- β-Si3N4 (0001) surface without adsorbates, surface N atom (bonded to 2 Si, and to C of the adsorbate; 0.3 Å below the adsorbate-free surface's top heavy atom; one of 2 alike) beside reacted acetylacetone (enol) (split into C5H7O2 (on N and Si) and H (on N)), coverage 0.67 per nm²: PBEsol ΔSCF on r2SCAN+rVV10 geometries (remark: its lab check passed, but had no case like this; the surface is metastable, as it has a lower form; other products may be lower) core-level N 1s binding energy (from the vacuum level of the adsorbate-free surface, calibrated to one measured line) 403.10 eV, core-level N 1s binding-energy shift (relative to the substrate's own line) 0.29 eV
- α-cristobalite SiO2(101) slab with single (Q3) silanols at a coverage of 4.9 nm⁻², N atom (in C7H12NOZr; bonded to 2 C and Zr) of the adsorbed product of the step O-Zr(C5H5)(NMe2)2* + H2O → O-Zr(C5H5)(NMe2)(OH)* + HNMe2 (earlier: ZrCp(NMe2)3 binds at O-H and loses NMe2 as HNMe2), coverage 0.61 per nm²: HSE06 ΔSCF on r2SCAN+rVV10 geometries (remark: its lab check passed, but had no case like this; the product may have lower forms) core-level N 1s binding energy (from the vacuum level of the adsorbate-free surface, calibrated to one measured line) 403.47 eV